r2SCAN predicts that Ta at the Ru(0001)/Si-terminated 3C-SiC(111) coincidence interface (area per solute 0.76 nm², supercell with 4:3 surface cells, rotation angle 30°, in-plane strains in SiC of 1.4% and 1.4%) (remark: this method missed its lab check; an idealized interface, with no sites tried inside the SiC; a lower, rearranged form on a fracture surface isn't counted) has a Rice-Wang ΔW_sep per solute, solute retained on the cleaved Ru surface (< 0 embrittling) of 0.50 eV and a change in work of separation per area for cleavage that leaves the solute on ruthenium of 0.11 J/m^2.
PBEsol gives Zn segregated at the Σ7 (21-30)[0001] symmetric tilt grain boundary in hcp Ru (one solute per 0.61 nm² of boundary area) (remark: only its sign in r2SCAN was checked against measurements; the host has moments that may be an artifact) a ΔW_sep per solute atom (Rice-Wang), as-cleaved solute site, negative for embrittlement of -0.60 eV.
RPBE predicts that the O atom at a Σ9 [1-10] asymmetric tilt boundary with (111)/(-1-15) boundary planes in fcc Cu (one solute per 1.00 nm² of boundary area) (remark: only its sign in r2SCAN was checked against measurements) has a Rice-Wang strengthening energy per solute atom (positive = strengthening, negative = embrittling), solute in its most stable site on either fracture surface of -1.38 eV.
r2SCAN predicts that H in an interstitial site at the commensurate IrAl(110)/TaN(0001) interface, TaN in the WC-type structure with Ta termination (area per solute 1.14 nm², supercell with 9:16 surface cells, rotation angle 5.9°, in-plane strains in TaN of -0.4% and -4.2%) (remark: this method missed its lab check; an idealized interface, with no sites tried inside the TaN; the host has moments that may be an artifact; the conductor would break within itself first) has a solute-induced change in the work of separation per solute atom in the Rice-Wang model, solute on the IrAl side after fracture (negative = embrittling) of -0.81 eV and a change in ideal work of separation per unit area on solute segregation, solute remaining on the IrAl surface of -0.11 J/m^2.